Simulation summary

α-B2O3 (P3121) | r²SCAN | average electron effective mass: 1.60 mₑ